Calculated properties

PET-MAD-S 1.6 (machine-learned potential) gives CsKSe₃ (space group Cmc2₁) a cell volume per atom of 35 Å³ per atom.
DFT-PBE gives the (110) surface of wilkmanite (Ni3Se4) (space group C2/m) (6.9 Å film) a density of electronic states g(E) within roughly 0.2 eV on either side of the Fermi level of 0.529 states/eV per atom.
DFT-PBE predicts that a neutral Te interstitial in Zn2SeTe (space group P3m1) (36-atom cell) has a maximum host-atom displacement of 1.241 Å.
HSEsol predicts that an atomically thin sheet of SnPtS₂Se₂ has an E_vac − E_VBM of 6.0 eV.
DFT-PBEsol gives tetrataenite (FeNi) a unit cell dimension a of 2.467 Å, a lattice parameter c of 3.534 Å, a D_calc of 8.845 g/cm^3, a mean distance to the closest neighbouring atom of 2.467 Å and a shortest interatomic contact of 2.467 Å. Experimentally, it has a = 2.533, c = 3.582 Å (tetrataenite, X-ray diffraction). Experimentally, FeNi (tetrataenite, P4/mmm) has a density of 8.28 g/cm³.
DFT-PBE predicts that a Cu_Co center (site 2 of 2) in Co₂PtPdSi₂ (space group P-4m2) (with 12.5% copper) has a unit cell dimension a of 3.911 Å, a lattice parameter c of 5.481 Å, a mean dopant–neighbour distance over the 4 closest atoms of 2.373 Å and a volumetric strain based on volume per atom of 0.782 %.
DFT-PBE gives beta-Ge₃N₄ (0001) (7.8 Å thick film) a conduction band minimum below the vacuum level of 5.2 eV.
PBE+D3(BJ) gives chalcopyrite CuGaSe₂ (110) (4.0 Å thick film) an E_vac − E_VBM of 5.5 eV.
PBE+D3(BJ) gives beta-V₂O₅ (remark: doubtful) a conduction-band effective mass of 1.05 m_0.
PBE+D3(BJ) predicts that an atomically thin sheet of Hf₂SSe₂Te (space group Cm) (layer count 1) has an E_form of -1.2 eV atom⁻¹.
DFT-PBEsol predicts that an Al_Zn center (site 4 of 4) in MgZn₂O₃ (space group P3m1) (1 of 12 replaced) (remark: doubtful) has a substitution energy of -2.6 eV.
PBE0@PBE gives ordered MgI₁.₇₅Br₀.₂₅ (space group P3m1) a calculated E_gap of 5.2 eV.